| Crystal | Symmetry | Method | Result |
|---|---|---|---|
| HgZn3S4 | R3m, #160 | r2SCAN | unit-cell edge length a 3.884 Å; lattice parameter c 38.63 Å; D_calc 5.182 g/cc; average nearest-neighbor distance 2.352 Å |
| YScZn6 | P4/mmm, #123 | optB88-vdW | formation energy per atom -0.31 eV atom⁻¹ |